Simulation summary

1. Sc5SbSe4 (Immm): Eliashberg theory (on r²SCAN's linear response, with PBEsol's spin-orbit correction) clean-limit coherence length (r2SCAN, with any SOC correction) 81 nm, r2SCAN λ⟨ω²⟩ with spin-orbit correction where applied 178 meV², logarithmic average phonon frequency ω<sub>log</sub> in r2SCAN, including any spin-orbit correction 12.5 meV